Within r2SCAN-L, Zn$_2$SSe (#115) is found to have an E$_f$ of -0.9 eV atom⁻¹.
Within DSH+SOC, Cd4SSeTe2 (R3m) ((0001) biaxial strain, ε = -1%) is found to have a calculated minimum vertical band gap of 0.850 eV.
RbInO$_2$ (#166) was studied in GGA-PBEsol, where its volume equals 15 Å³/atom.
Within GGA-PBEsol, Ga2AlBN4 (R3m) is found to have a single-crystal elastic constant C13 of 100.1 GPa, a single-crystal elastic constant C33 of 519.6 GPa, a single-crystal elastic constant C44 of 98.49 GPa, a Poisson's ratio from the Hill-averaged bulk and shear moduli of 0.329, an empirically estimated Vickers hardness of 12.52 GPa and a longitudinal wave velocity of the polycrystalline aggregate of 8.107 km s⁻¹.